Calculated properties

Formula, Symmetry, Method, ΔHf [eV/atom]
Fe10AlB3, Fm-3m, DFT (r2SCAN), -0.12